{"compound": "rock-salt MgO", "system": "(001) film at +1% biaxial strain, space group I4/mmm", "method": "DFT-PBEsol", "remark": "not checked against measurements", "lowest zone-center optical phonon (16-atom cell, no LO-TO splitting) [cm-1]": 257, "highest zone-center optical phonon (16-atom cell, no LO-TO splitting) [cm-1]": 552}